Calculated properties

CsK<sub>2</sub>I<sub>2</sub>Br (Cmmm) was studied in r2SCAN, where its calculated E<sub>g</sub> equals 4.40 eV.